DFT results

* ZrMo2N3 in P4/nmm, tetragonal: DFT-HSE06 volume 10 Å3/atom